| crystal | space group | theory | remark | formation energy from the elements [eV per atom] |
|---|---|---|---|---|
| In4GaAs5 | R3m | GGA-PBE | - | -0.24 |
| Al2TaVO8 | #8 | GGA-PBE | doubtful: it includes the strain energy of another functional's geometry | -2.76 |
| Gd2CoGa4Al4 | #123 | GGA-PBE | - | -0.43 |
| cubic Laves phase LaIr2 | - | GGA-PBEsol | - | -0.70 |